Simulation summary

According to DFT (r2SCAN), P_Si in vanadium disilicide (P6₂22) (remark: not checked against measurements) has a formation energy relative to the most stable P site in the extreme V-rich limit, where a native defect has zero formation energy of 0.00 eV, a formation energy relative to the most stable P site in the extreme Si-rich limit, where a native defect has zero formation energy of 0.00 eV and a formation energy relative to the most stable P site, at the midpoint of the chemical potential range of 0.00 eV.
At the RPBE level, P on Ag's site in Ag (Fm-3m) (remark: not checked against measurements) shows a ΔEf relative to the most stable P site of 0.00 eV.